DFT results

With r2SCAN+rVV10, we obtain for AlSbO4 [P21212] an E<sub>form</sub> of -2.35 eV per atom.
Calculations on the sodium interstitial (Na<sub>i</sub>) in eulytite (Bi<sub>4</sub>Si<sub>3</sub>O<sub>12</sub>) with r2SCAN, against HSE06's band edges yield an E<sub>C</sub> − E<sub>D</sub> of 1.18 eV and a deepest defect energy level (above the VBM or below the CBM, whichever is closer) of 1.18 eV.
Calculations on In6Ga17IrO36 [P1] with hybrid DFT (HSE06) yield a magnetic moment of 0.00 Bohr magnetons per atom.
With DFT (r2SCAN), we obtain for gamma-AlTi a rigidity modulus of 76 GPa and an E of 187 GPa. In the lab, AlTi (L1_0, P4/mmm) shows a Young's modulus of 173 GPa (298 K). In the lab, AlTi (γ, P4/mmm) shows a shear modulus of 70.1 GPa.
With r2SCAN+rVV10, we obtain for monoclinic Rb<sub>2</sub>SeS<sub>4</sub> [C2] a crystal density of 2.71 g cm⁻³, an energy above the lowest-energy combination of other phases of 72 meV per atom and an E<sub>coh</sub> of 3.04 eV per atom.
Calculations on rhombohedral Sc<sub>2</sub>Mg<sub>2</sub>O<sub>5</sub> [R-3m] with r2SCAN+rVV10 yield a magnetic moment of 0.00 Bohr magnetons per atom.
Calculations on thortveitite-type Sc<sub>2</sub>Ge<sub>2</sub>O<sub>7</sub> with DFT (r2SCAN) yield an E<sub>form</sub> of -2.76 eV per atom.
Calculations on alpha-Na<sub>2</sub>S<sub>2</sub> with the study of doping limits (r2SCAN+rVV10, against HSE06's band edges) yield a p-type doping limit relative to the valence band maximum of -0.60 eV and an E<sub>C</sub> − E<sub>F</sub> at the n-type doping limit of 0.18 eV.